crystal	space group	functional	remark	E$_{form}$ [eV/atom]
Sc2S2Se	Immm	HSE06	doubtful: it includes the strain energy of another functional's geometry	-2.07
Pt$_{5}$Ni$_{4}$Ag	#123	PET-OMat-S (machine-learned potential)	-	-0.07